Computed values

Calculations on the elementary step cyclo[CH<sub>2</sub>CH<sub>2</sub>CHCHCH]* → c-C5H6* + H* on the silicon-terminated Mo<sub>3</sub>Si(110) surface with rev-vdW-DF2 yield a length of the breaking C-H bond in the transition state of 1.58 Å, an imaginary frequency of the transition state (magnitude, rigid slab) of 661 cm⁻¹, a Q<sub>ads</sub>^TS (Bader, net) of -1.52 e and a ΔZPE‡ (forward) of -0.20 eV.
Calculations on CCHCH<sub>2</sub>CCCH<sub>2</sub>CH<sub>2</sub>CO(a) → CCHCHCCCH<sub>2</sub>CH<sub>2</sub>CO(a) + H(a) on the Ru(0001) facet with rev-vdW-DF2 yield a length of the breaking C-H bond in the transition state of 1.54 Å, an imaginary frequency of the transition state (magnitude, rigid slab) of 903 cm⁻¹, a Q<sub>ads</sub>^TS (Bader, net) of -1.53 e and a ΔZPE‡ (forward) of -0.19 eV.
With rev-vdW-DF2, we obtain for the reaction CH3C(CH2)CH2* → tmm* + H* on Si-terminated tetragonal WSi2(112) (tmm: trimethylenemethane) a length of the breaking C-H bond in the transition state of 1.46 Å, an imaginary frequency of the transition state (magnitude, rigid slab) of 1007 cm⁻¹, a Q<sub>ads</sub>^TS (Bader, net) of -1.24 e and a ΔZPE‡ (forward) of -0.15 eV.
Calculations on the elementary reaction Mo(acac)3(ads) + O(ads) → Mo(CH<sub>3</sub>C(O)CC(CH<sub>3</sub>)O)(acac)2(ads) + OH(ads) on the Mo(110) surface (acac: acetylacetonate) with rev-vdW-DF2 (remark: the barrier may be too low, as DFT didn't follow the whole path) yield a length of the breaking C-H bond in the transition state of 1.63 Å, a H-O bond length in the transition state (forming bond) of 1.10 Å, an imaginary frequency of the transition state (magnitude, rigid slab) of 340 cm⁻¹, a Q<sub>ads</sub>^TS (Bader, net) of -3.40 e and a ΔZPE‡ (forward) of -0.12 eV.
With rev-vdW-DF2, we obtain for C<sub>2</sub>H<sub>4</sub>(a) → CH<sub>2</sub>CH(a) + H(a) on the Rh(211) facet a length of the breaking C-H bond in the transition state of 1.66 Å, an imaginary frequency of the transition state (magnitude, rigid slab) of 758 cm⁻¹, a Q<sub>ads</sub>^TS (Bader, net) of -0.16 e and a ΔZPE‡ (forward) of -0.13 eV.
With rev-vdW-DF2, we obtain for the CH<sub>3</sub>NC_ads → CH<sub>2</sub>NC_ads + H_ads step on the Ru/Si-terminated surface of CsCl-type RuSi(110) a length of the breaking C-H bond in the transition state of 1.69 Å, an imaginary frequency of the transition state (magnitude, rigid slab) of 764 cm⁻¹, a Q<sub>ads</sub>^TS (Bader, net) of -1.11 e and a ΔZPE‡ (forward) of -0.17 eV.
Calculations on the reaction Ti(CH3)2Cp2* → Ti(cyclo[CCHCHCHCH])(CH3)2(Cp)* + H* on Si-terminated C54-TiSi2(111) precovered with 17.6 Ti per nm² (supercell area of 1.82 nm²) with rev-vdW-DF2 (remark: the program warned about an electronic state; the barrier may be too low, as DFT didn't follow the whole path) yield a length of the breaking C-H bond in the transition state of 1.44 Å, an imaginary frequency of the transition state (magnitude, rigid slab) of 941 cm⁻¹, a Q<sub>ads</sub>^TS (Bader, net) of -2.84 e and a ΔZPE‡ (forward) of -0.09 eV.
Calculations on C<sub>2</sub>H<sub>5</sub>(a) → C<sub>2</sub>H<sub>4</sub>(a) + H(a) on IrAl(110)-Al/Ir with rev-vdW-DF2 yield a length of the breaking C-H bond in the transition state of 1.55 Å, an imaginary frequency of the transition state (magnitude, rigid slab) of 811 cm⁻¹, a Q<sub>ads</sub>^TS (Bader, net) of -0.17 e and a ΔZPE‡ (forward) of -0.13 eV.
With rev-vdW-DF2, we obtain for the reaction CH2CCHCCH2* → CH2CCHCCH* + H* on Al-terminated θ-CuAl2(001) a length of the breaking C-H bond in the transition state of 1.78 Å, an imaginary frequency of the transition state (magnitude, rigid slab) of 695 cm⁻¹, a Q<sub>ads</sub>^TS (Bader, net) of -3.62 e and a ΔZPE‡ (forward) of -0.17 eV.
Calculations on CHCHC_ads → CHCC_ads + H_ads on aluminum-terminated Al<sub>3</sub>Ta(110) with rev-vdW-DF2 yield a length of the breaking C-H bond in the transition state of 1.17 Å, an imaginary frequency of the transition state (magnitude, rigid slab) of 805 cm⁻¹, a Q<sub>ads</sub>^TS (Bader, net) of -2.96 e and a ΔZPE‡ (forward) of -0.11 eV.
Calculations on dissociation of surface-bound cyclo[CH(CH<sub>2</sub>CH<sub>3</sub>)CH<sub>2</sub>CH<sub>2</sub>CH<sub>2</sub>CH<sub>2</sub>] into cyclo[C(CH<sub>2</sub>CH<sub>3</sub>)CH<sub>2</sub>CH<sub>2</sub>CH<sub>2</sub>CH<sub>2</sub>]* and H* on NiSi<sub>2</sub>(111) terminated by Si with rev-vdW-DF2 yield a length of the breaking C-H bond in the transition state of 1.60 Å, an imaginary frequency of the transition state (magnitude, rigid slab) of 1138 cm⁻¹, a Q<sub>ads</sub>^TS (Bader, net) of -0.36 e and a ΔZPE‡ (forward) of -0.15 eV.
With rev-vdW-DF2, we obtain for CH<sub>3</sub>C(CH)CH<sub>2</sub>(a) → CH<sub>2</sub>C(CH)CH<sub>2</sub>(a) + H(a) on RhAl(110)-Al/Rh a length of the breaking C-H bond in the transition state of 1.84 Å, an imaginary frequency of the transition state (magnitude, rigid slab) of 349 cm⁻¹, a Q<sub>ads</sub>^TS (Bader, net) of -1.05 e and a ΔZPE‡ (forward) of -0.19 eV.
Calculations on the reaction CoCp2* + O* → Co(cyclo[CCHCHCHCH])(Cp)* + OH* on Co(0001) with rev-vdW-DF2 yield a length of the breaking C-H bond in the transition state of 1.43 Å, a H-O bond length in the transition state (forming bond) of 1.30 Å, an imaginary frequency of the transition state (magnitude, rigid slab) of 1451 cm⁻¹, a Q<sub>ads</sub>^TS (Bader, net) of -0.67 e and a ΔZPE‡ (forward) of -0.16 eV.
Calculations on the reaction chd* → cyclo[CH2CHCHCHCHCH]* + H* on Si-terminated Mo5Si3(110) (chd: 1,3-cyclohexadiene) with rev-vdW-DF2 (remark: the barrier may be too low, as DFT didn't follow the whole path) yield a length of the breaking C-H bond in the transition state of 1.80 Å, an imaginary frequency of the transition state (magnitude, rigid slab) of 372 cm⁻¹, a Q<sub>ads</sub>^TS (Bader, net) of -1.24 e and a ΔZPE‡ (forward) of -0.18 eV.
Calculations on CH<sub>2</sub>NH<sub>2</sub>(a) → CHNH<sub>2</sub>(a) + H(a) on CoAl(110)-Al/Co with rev-vdW-DF2 yield a length of the breaking C-H bond in the transition state of 1.63 Å, an imaginary frequency of the transition state (magnitude, rigid slab) of 706 cm⁻¹, a Q<sub>ads</sub>^TS (Bader, net) of -0.67 e and a ΔZPE‡ (forward) of -0.11 eV.
With rev-vdW-DF2, we obtain for CHCHCHCHCHO(a) → CHCHCCHCHO(a) + H(a) on the Cu(111) facet a length of the breaking C-H bond in the transition state of 1.70 Å, an imaginary frequency of the transition state (magnitude, rigid slab) of 974 cm⁻¹, a Q<sub>ads</sub>^TS (Bader, net) of -1.03 e and a ΔZPE‡ (forward) of -0.16 eV.
Calculations on the reaction N(CH3)2* → CH3NCH2* + H* on Ni-terminated δ-Ni2Si(100) (axes b < a < c) with rev-vdW-DF2 yield a length of the breaking C-H bond in the transition state of 1.65 Å, an imaginary frequency of the transition state (magnitude, rigid slab) of 490 cm⁻¹, a Q<sub>ads</sub>^TS (Bader, net) of -0.20 e and a ΔZPE‡ (forward) of -0.18 eV.
Calculations on the reaction cyclo[CH2CH2CH2CH2CH2CH2CHCH]* → cyclo[CH2CH2CH2CHCH2CH2CHCH]* + H* on Ir(111) with rev-vdW-DF2 yield a length of the breaking C-H bond in the transition state of 1.60 Å, an imaginary frequency of the transition state (magnitude, rigid slab) of 741 cm⁻¹, a Q<sub>ads</sub>^TS (Bader, net) of -0.03 e and a ΔZPE‡ (forward) of -0.20 eV.
Calculations on dissociation of adsorbed CH<sub>2</sub>CCH into adsorbed CHCCH and an adsorbed H atom on Si-terminated IrSi(011) (axes b < a < c) with rev-vdW-DF2 yield a length of the breaking C-H bond in the transition state of 1.72 Å, an imaginary frequency of the transition state (magnitude, rigid slab) of 754 cm⁻¹, a Q<sub>ads</sub>^TS (Bader, net) of -1.49 e and a ΔZPE‡ (forward) of -0.16 eV.
With rev-vdW-DF2, we obtain for dissociation of adsorbed CH<sub>2</sub>OH into adsorbed CHOH and an adsorbed H atom on Si-terminated PtSi(011) (axes b < a < c) (remark: the barrier may be too low, as DFT didn't follow the whole path) a length of the breaking C-H bond in the transition state of 1.99 Å, an imaginary frequency of the transition state (magnitude, rigid slab) of 478 cm⁻¹, a Q<sub>ads</sub>^TS (Bader, net) of -0.48 e and a ΔZPE‡ (forward) of -0.16 eV.
Calculations on the reaction C<sub>2</sub>H<sub>6</sub>(a) → C<sub>2</sub>H<sub>5</sub>(a) + H(a) on RhSi(011) in the MnP structure with Si termination (axes b < a < c) with rev-vdW-DF2 yield a length of the breaking C-H bond in the transition state of 1.44 Å, an imaginary frequency of the transition state (magnitude, rigid slab) of 1220 cm⁻¹, a Q<sub>ads</sub>^TS (Bader, net) of -0.30 e and a ΔZPE‡ (forward) of -0.14 eV.
With rev-vdW-DF2, we obtain for bond scission in CH<sub>3</sub>CH* yielding CH<sub>3</sub>C* + H* on Si-terminated HfSi(210) (axes chosen so that b < c < a) a length of the breaking C-H bond in the transition state of 1.70 Å, an imaginary frequency of the transition state (magnitude, rigid slab) of 1015 cm⁻¹, a Q<sub>ads</sub>^TS (Bader, net) of -1.47 e and a ΔZPE‡ (forward) of -0.15 eV.
Calculations on CH<sub>3</sub>CH<sub>2</sub>CH<sub>2</sub>(a) → CH<sub>3</sub>CHCH<sub>2</sub>(a) + H(a) on TiN(100)-N/Ti with rev-vdW-DF2 yield a length of the breaking C-H bond in the transition state of 1.84 Å, an imaginary frequency of the transition state (magnitude, rigid slab) of 523 cm⁻¹, a Q<sub>ads</sub>^TS (Bader, net) of -0.51 e and a ΔZPE‡ (forward) of -0.15 eV.
With rev-vdW-DF2, we obtain for the reaction CH2NH* → CHNH* + H* on Al/Ni-terminated NiAl(110) a length of the breaking C-H bond in the transition state of 1.64 Å, an imaginary frequency of the transition state (magnitude, rigid slab) of 759 cm⁻¹, a Q<sub>ads</sub>^TS (Bader, net) of -1.20 e and a ΔZPE‡ (forward) of -0.15 eV.